Simulation summary

Calculations on Hf4Pd [I4/mmm] with r²SCAN yield a ρ of 13.19 g/cm^3, a ΔE vs. competing phases of 43 meV atom⁻¹, an E_coh of 6.17 eV/atom and a D(EF) of 0.90 per eV per atom.